Simulation summary

- amorphous indium-aluminum-zinc oxide with a cation ratio of In:Al:Zn = 1:1:1: r2SCAN (remark: a learned potential made the glass; not checked against measurements) share of Al atoms with coordination number 4 78 %, share of Al atoms with coordination number 5 20 %, share of Al atoms with coordination number 6 2 %